r-TiO2 (rutile phase), (111) film clamped to the lattice of IrO2, space group Cm, the ideal rutile cell's axes a ≤ b by DFT (LDA) (remark: the same calculation in PBEsol on the r2SCAN+rVV10 structure missed its lab check; its symmetry isn't settled) => optical permittivity along a 7.30, optical permittivity along b 7.30, optical permittivity along c 8.62
perovskite SrHfO3 supercell of 8 formula units with 2 Hf replaced by Nb and 1 Sr removed, lowest arrangement found, stress-free, space group P1, pseudocubic axes a ≤ b ≤ c by DFT-PBEsol (remark: the same calculation in PBEsol on the r2SCAN+rVV10 structure missed its lab check) => optical permittivity along a 4.69, optical permittivity along b 4.67, optical permittivity along c 4.73
perovskite phase of PbTiO3, (001) film at +2% biaxial strain, space group Amm2, pseudocubic axes a ≤ b by DFT (LDA) (remark: the same calculation in PBEsol on the r2SCAN+rVV10 structure missed its lab check) => optical permittivity along a 7.28, optical permittivity along b 7.28, optical permittivity along c 7.73
rutile TiO2 supercell (8 formula units) with 1 Si substituting for Ti, (101) film clamped to the lattice of IrO2, space group P-1, the ideal rutile cell's axes by DFT-PBEsol (remark: the same calculation in PBEsol on the r2SCAN+rVV10 structure missed its lab check) => optical permittivity along a 6.75, optical permittivity along b 6.56, optical permittivity along c 8.01
perovskite CaTiO3 with 2 Nb for Ti and 1 Ca vacancy in 8 formula units, lowest arrangement found, stress-free, space group P1, pseudocubic axes a ≤ b ≤ c by PBEsol on r2SCAN+rVV10 geometries (remark: this method missed its lab check) => optical permittivity along a 6.07, optical permittivity along b 5.93, optical permittivity along c 5.98
perovskite-phase SrHfO3 with 1 yttrium and 1 tantalum co-substituted for hafnium in every 8 formula units, lowest arrangement found, stress-free, space group P-1, pseudocubic axes a ≤ b ≤ c by PBEsol on r2SCAN+rVV10 geometries (remark: this method missed its lab check) => optical permittivity along a 4.44, optical permittivity along b 4.46, optical permittivity along c 4.47
TiO2 in the anatase structure with Ti-site substitution of 3 Sn per 8 f.u., one quasi-random cell, stress-free, space group P2, the ideal anatase cell's axes a ≤ b by DFT-PBEsol (remark: the same calculation in PBEsol on the r2SCAN+rVV10 structure missed its lab check) => optical permittivity along a 5.48, optical permittivity along b 5.48, optical permittivity along c 5.35
rutile TiO2, (001) film strained 25% of the way to the lattice of RhO2, space group P42/mnm, the ideal rutile cell's axes a ≤ b by DFT (LDA) (remark: the same calculation in PBEsol on the r2SCAN+rVV10 structure missed its lab check) => optical permittivity along a 7.51, optical permittivity along b 7.51, optical permittivity along c 8.82
Ruddlesden-Popper Sr4Ti3O10 with 2 La for Sr and 2 Al for Ti in 2 formula units, lowest arrangement found, stress-free, space group C2, the ideal Ruddlesden-Popper cell's axes a ≤ b by PBEsol on r2SCAN+rVV10 geometries (remark: this method missed its lab check) => optical permittivity along a 5.21, optical permittivity along b 5.21, optical permittivity along c 4.99
rutile-structured TiO2 with 2 aluminum substituted for titanium and 1 missing oxygen atom per 8 formula units, lowest arrangement found, (101) film strained 50% of the way to the lattice of MoO2, space group P1, the ideal rutile cell's axes by DFT-PBEsol (remark: the same calculation in PBEsol on the r2SCAN+rVV10 structure missed its lab check) => optical permittivity along a 5.24, optical permittivity along b 5.37, optical permittivity along c 6.39
cell of 16 MgO formula units in the NaCl structure with 2 Be substituting for Mg, one quasi-random cell, (111) film at -2% biaxial strain, space group P1, pseudocubic axes a ≤ b ≤ c by PBEsol on r2SCAN+rVV10 geometries (remark: this method missed its lab check) => optical permittivity along a 3.16, optical permittivity along b 3.16, optical permittivity along c 3.18
Sr-site-substituted SrTiO3 in the perovskite structure (2 Ca per 8 f.u.), one quasi-random cell, stress-free, space group Pmm2, pseudocubic axes a ≤ b ≤ c by PBEsol on r2SCAN+rVV10 geometries (remark: this method missed its lab check) => optical permittivity along a 6.25, optical permittivity along b 6.23, optical permittivity along c 5.97
rutile TiO2 supercell (8 formula units) with 1 Si substituting for Ti, (110) film clamped to the lattice of RuO2, space group P1, the ideal rutile cell's axes a ≤ b by PBEsol on r2SCAN+rVV10 geometries (remark: this method missed its lab check; for one orientation of the dopants) => optical permittivity along a 7.01, optical permittivity along b 7.03, optical permittivity along c 7.84
rutile-structured TiO2 with 2 lanthanum substituted for titanium and 1 missing oxygen atom per 8 formula units, lowest arrangement found, (110) film at 0% biaxial strain, space group P1, the ideal rutile cell's axes a ≤ b by PBEsol on r2SCAN+rVV10 geometries (remark: this method missed its lab check; the rutile cell is partly reconstructed; for one orientation of the dopants) => optical permittivity along a 4.95, optical permittivity along b 5.05, optical permittivity along c 5.43
anatase TiO2 with 2 Ti replaced by W and 1 Ti vacancy per 8 f.u., lowest arrangement found, stress-free, space group P2, the ideal anatase cell's axes a ≤ b by PBEsol on r2SCAN+rVV10 geometries (remark: this method missed its lab check) => optical permittivity along a 6.13, optical permittivity along b 6.13, optical permittivity along c 5.57
perovskite phase of TbScO3, stress-free, space group Pnma, pseudocubic axes a ≤ b ≤ c by DFT-PBEsol (remark: the same calculation in PBEsol on the r2SCAN+rVV10 structure missed its lab check) => optical permittivity along a 4.90, optical permittivity along b 4.90, optical permittivity along c 4.63
rutile TiO2, (100) film at -3% biaxial strain, space group Pnnm, the ideal rutile cell's axes by PBEsol on r2SCAN+rVV10 geometries (remark: this method missed its lab check) => optical permittivity along a 7.43, optical permittivity along b 6.99, optical permittivity along c 8.77
perovskite phase of SrZrO3, (001) film at -1% biaxial strain, space group P21/m, pseudocubic axes a ≤ b by DFT-PBEsol (remark: the same calculation in PBEsol on the r2SCAN+rVV10 structure missed its lab check) => optical permittivity along a 4.67, optical permittivity along b 4.65, optical permittivity along c 4.69
(001) MgO/BeO superlattice in the rock-salt structure, 7 and 1 cation planes in turn, stress-free, space group P21, pseudocubic axes a ≤ b by PBEsol on r2SCAN+rVV10 geometries (remark: this method missed its lab check; functionals give different space groups) => optical permittivity along a 3.15, optical permittivity along b 3.16, optical permittivity along c 3.20
(La, Ga) co-substituted perovskite CaTiO3 (4 La on Ca sites and 4 Ga on Ti sites per 8 formula units), one quasi-random cell, stress-free, space group P1, pseudocubic axes a ≤ b ≤ c by DFT-PBEsol (remark: the same calculation in PBEsol on the r2SCAN+rVV10 structure missed its lab check) => optical permittivity along a 5.43, optical permittivity along b 5.41, optical permittivity along c 5.40
rutile TiO2 codoped with 4 In_Ti and 4 Sb_Ti per 8 f.u., lowest arrangement found, stress-free, space group P-421m, the ideal rutile cell's axes a ≤ b by PBEsol on r2SCAN+rVV10 geometries (remark: this method missed its lab check) => optical permittivity along a 4.66, optical permittivity along b 4.66, optical permittivity along c 4.91
rutile TiO2 with 1 Si for Ti in 8 formula units, (110) film at 0% biaxial strain, space group C2/m, the ideal rutile cell's axes a ≤ b by PBEsol on r2SCAN+rVV10 geometries (remark: this method missed its lab check; for one orientation of the dopants) => optical permittivity along a 6.72, optical permittivity along b 6.72, optical permittivity along c 8.04
Sb/N co-substituted rutile TiO2 (1 Ti-site Sb and 1 O-site N per 8 f.u.), lowest arrangement found, stress-free, space group Imm2, the ideal rutile cell's axes a ≤ b by PBEsol on r2SCAN+rVV10 geometries (remark: this method missed its lab check) => optical permittivity along a 6.89, optical permittivity along b 6.89, optical permittivity along c 8.51
a (111) superlattice of perovskite SrTiO3 and CaZrO3, 1 and 1 cation planes in turn, stress-free, space group Pc, pseudocubic axes a ≤ b ≤ c by DFT-PBEsol (remark: the same calculation in PBEsol on the r2SCAN+rVV10 structure missed its lab check) => optical permittivity along a 5.36, optical permittivity along b 5.38, optical permittivity along c 5.38